Computed values

compound	symmetry	system	theory	remark	result
ZrTa2NbN4 (zirconium tantalum niobium nitride)	P-6m2, no. 187	(11-20) surface, 6.0 Å thick film	r2SCAN	-	density of states within about 0.2 eV of the Fermi level 0.513 states/eV per atom
BaSrZnP2 (barium strontium zinc phosphide)	Cmc2_1, no. 36	(010) surface, 8.3 Å thick film	vdW-DF3-opt2	doubtful: it includes the strain energy of another functional's geometry	surface energy 0.79 J/m2
Ca-Mg-Y compound CaMgY2	P4/mmm, no. 123	(110) surface, 7.9 Å thick film	HSE06	-	calculated band gap 0.00 eV
SrSn2Te3 (strontium tin telluride)	P-3m1, no. 164	neutral oxygen in an interstitial position (O_i), relative to the pure elements, supercell of 24 atoms	HSE06	doubtful: it includes the strain energy of another functional's geometry	defect formation energy -1.41 eV
(010) Ga3AlBAs5 surface	Cm, no. 8	3.9 Å thick film	HSE06	-	electron affinity 3.53 eV
Ag2CO3	P-6, no. 174	indium-for-carbon substitution (InC) (site 3 of 3), substituted fraction x = 1/6	r2SCAN	-	lattice constant a 9.285 Å; lattice constant c 3.233 Å; mean distance from the doped site to its 3 nearest neighbours 1.987 Å; change in volume per atom 3.651 %
TiMo3C2N2	P3m1	neutral Mo vacancy (site 3 of 3), 32-atom cell	PBEsol	-	density of states within about 0.4 eV of the Fermi level 0.441 states/eV per atom; net spin moment of the cell 0.000 μB; largest spin moment on one atom 0.000 μB
ordered CdS0.6Te0.4	Imm2, no. 44	-	r2SCAN	-	volume 29.0 Å³/atom
MgZr3Pt2PdIn2	Cm, no. 8	neutral vacancy on the zirconium sublattice (VZr) (13-fold site), relative to the pure elements, supercell of 27 atoms	HSE06	doubtful: it includes the strain energy of another functional's geometry	defect formation energy 3.05 eV
CdInPSe	R3m	(11-20) surface, 10.5 Å film	r2SCAN+D4	-	ionization energy 5.68 eV
CsKSeF6	P312, no. 149	neutral selenium self-interstitial (Se_i), relative to the pure elements, supercell of 27 atoms	LDA	doubtful: it includes the strain energy of another functional's geometry	defect formation energy 3.29 eV
ZnMoF6	R-3	(11-20) surface, 13.0 Å film	HSE06	doubtful: it includes the strain energy of another functional's geometry	surface energy 0.55 J/m2